With r²SCAN, we obtain for VCrGeC in P63mc a volume per atom of 11.9 Å³/atom.
Calculations on the (10-11) facet of hexagonal LuPtP in P-6m2, no. 187 with r²SCAN yield a specific surface energy of 1.24 J/m2.
With PBE, we obtain for hexagonal YMnNi2Al2 in P6/mmm, no. 191 a formation energy of -0.53 eV per atom.
Calculations on V2F5 in C2 with r²SCAN+U yield a formation energy of -3.08 eV per atom.